Computed values

According to PBEsol, MgZnSi2S6 (P1, triclinic) (1/1 superlattice) has a formation energy of -0.79 eV/atom.

At the MACE-MPA-0 (machine-learned potential) level, rocksalt CrN (Fm-3m, cubic) (remark: not the ground state) shows a formation energy of -0.39 eV/atom. When it is measured, the formation enthalpy is -29.8 kcal/mol (298 K).

According to r²SCAN, K2PtC2 (P-3m1) has a volume of 23.8 Å³/atom.

According to optB88-vdW, Co2NiPtGe2Si2 (P4mm, tetragonal) (2/2 superlattice) (remark: doubtful: it includes the strain energy of another functional's geometry) has a formation energy of -0.15 eV/atom.

At the PBEsol level, MgGeAs2 (I-42d) shows a hole mass (harmonic mean over directions) of 0.133 m_e.

At the PBE level, a nanosheet of WSTe (double layer, 180° relative rotation, S facing a hollow of the other layer) (remark: doubtful) shows a work function of 3.07 eV.

According to LAK, TaNbCN (Pmm2, orthorhombic) (2/2 superlattice) (remark: doubtful: it includes the strain energy of another functional's geometry) has a formation energy of -0.75 eV/atom.

According to vdW-DF-cx, a nanosheet of Bi2Se2Te (parallel bilayer, Se-on-Se stacking) has an ionization potential of 5.78 eV.

According to MS2, Cu2OS (P-4m2, tetragonal) has a computed band gap of 0.00 eV.

According to PBE+D3, In3PAs2 (Imm2, orthorhombic) (remark: doubtful) has a shear modulus (Hill average) of 26.05 GPa, a Young's modulus (Hill average) of 67.44 GPa, a Poisson's ratio (Hill average) of 0.295, a Vickers hardness (empirical estimate) of 3.933 GPa, a longitudinal speed of sound in a polycrystal of 4.162 km/s and a transverse speed of sound in a polycrystal of 2.246 km/s.

At the rev-vdW-DF2 level, a sheet of WTe2 shows an ionization potential of 4.91 eV.

According to MACE-MPA-0 (machine-learned potential), HfZr2MoN4 (Cm, monoclinic) has a bulk modulus of 264 GPa.